According to r²SCAN+rVV10, C3H10Cu2N14 (space group P-1) has an effective electron mass in the b direction of 21 m_0.
At the r²SCAN+U level, MnCmGe2O7 (space group Cmme) shows an electron effective mass along c of 3.8 m_0, an effective electron mass in the b direction of 12 m_0 and an effective electron mass in the a direction of 17 m_0.